{"compound": "hexagonal Al₃Pd₂Ho", "space_group": "P6/mmm", "system": "(101̄0) surface plane", "method": "the study of adsorption in BEEF-vdW (on RPBE's structures)", "BEEF-vdW ensemble uncertainty in the H adsorption energy [eV]": 0.14, "BEEF-vdW uncertainty in the adsorption energy of CO [eV]": 0.49, "BEEF-vdW ensemble uncertainty in the adsorption energy difference between H and CO [eV]": 0.39}
{"compound": "ZrIr", "space_group": "Cmcm", "system": "(131) surface", "method": "the study of adsorption in BEEF-vdW (on RPBE's structures)", "BEEF-vdW ensemble uncertainty in the H adsorption energy [eV]": 0.09}
{"compound": "rhombohedral Pt₃Te₈", "space_group": "R3̄", "system": "(101̄0) surface plane", "method": "the study of adsorption in BEEF-vdW (on RPBE's structures)", "BEEF-vdW ensemble uncertainty in the H adsorption energy [eV]": 0.10, "BEEF-vdW ensemble uncertainty in the S adsorption energy [eV]": 0.15, "BEEF-vdW ensemble standard deviation of E_ads(H) − E_ads(S) [eV]": 0.17}
{"compound": "orthorhombic Zr₃CAs", "space_group": "Cmcm", "system": "(130) surface plane", "method": "the study of adsorption in BEEF-vdW (on RPBE's structures)", "BEEF-vdW ensemble uncertainty in the H adsorption energy [eV]": 0.09}
{"compound": "orthorhombic IrZrSi", "space_group": "Pnma", "system": "(010) surface plane, slab: large", "method": "the study of adsorption in BEEF-vdW (on RPBE's structures)", "BEEF-vdW ensemble uncertainty in the H adsorption energy [eV]": 0.08}
{"compound": "Hf2TaN4", "space_group": "Fd-3m", "system": "(100) surface", "method": "the study of adsorption in BEEF-vdW (on RPBE's structures)", "BEEF-vdW ensemble uncertainty in the H adsorption energy [eV]": 0.21}
{"compound": "tetragonal ZrSc₃O", "space_group": "P4/mmm", "system": "(100) surface plane, slab: large", "method": "the study of adsorption in BEEF-vdW (on RPBE's structures)", "BEEF-vdW ensemble uncertainty in the H adsorption energy [eV]": 0.12}
{"compound": "orthorhombic MgCaSi", "space_group": "Pnma", "system": "(101) surface plane", "method": "the study of adsorption in BEEF-vdW (on RPBE's structures)", "BEEF-vdW ensemble uncertainty in the H adsorption energy [eV]": 0.17, "BEEF-vdW uncertainty in the adsorption energy of CO [eV]": 0.30, "BEEF-vdW ensemble uncertainty in the adsorption energy difference between H and CO [eV]": 0.24}
{"compound": "orthorhombic Cu₂Sr₃Ge₃", "space_group": "Cmcm", "system": "(010) surface plane", "method": "the study of adsorption in BEEF-vdW (on RPBE's structures)", "BEEF-vdW ensemble uncertainty in the H adsorption energy [eV]": 0.08}
{"compound": "VAlB", "space_group": "Cmcm", "system": "(010) surface", "method": "the study of adsorption in BEEF-vdW (on RPBE's structures)", "BEEF-vdW ensemble uncertainty in the H adsorption energy [eV]": 0.12, "BEEF-vdW uncertainty in the adsorption energy of OH [eV]": 0.23, "BEEF-vdW ensemble uncertainty in the adsorption energy difference between H and OH [eV]": 0.13}
{"compound": "tetragonal InVTi₂", "space_group": "P4/mmm", "system": "(001) surface plane", "method": "the study of adsorption in BEEF-vdW (on RPBE's structures)", "BEEF-vdW ensemble uncertainty in the H adsorption energy [eV]": 0.07}
{"compound": "monoclinic Zr₆C₃O₂", "space_group": "C2/m", "system": "(101̄) surface plane, slab: large", "method": "the study of adsorption in BEEF-vdW (on RPBE's structures)", "BEEF-vdW ensemble uncertainty in the H adsorption energy [eV]": 0.15}
{"compound": "Au2InGe", "space_group": "Pmmn", "system": "(101) surface, slab: large", "method": "the study of adsorption in BEEF-vdW (on RPBE's structures)", "BEEF-vdW ensemble uncertainty in the H adsorption energy [eV]": 0.21}
{"compound": "η6-Sn₄Cu₅", "space_group": "C2", "system": "(100) surface plane", "method": "the study of adsorption in BEEF-vdW (on RPBE's structures)", "BEEF-vdW ensemble uncertainty in the H adsorption energy [eV]": 0.10}